Computed values

When a Ge3≡Ge• dangling bond near the SiO2/Ge(001) interface (0.7 Å into the Ge from interface 1, total charge +1, reaction: Ge-H + H on an anion → bare Ge + H2) is calculated with HISS (remark: one path at one site in one model; not checked against measurements), the TS energy vs. isolated DB⁰ + H2(g) + h⁺ at the Ge VBM is 0.62 eV and the product-state energy referenced to the neutral dangling bond alone, gaseous H2 and a hole at the valence band edge of Ge is 0.23 eV.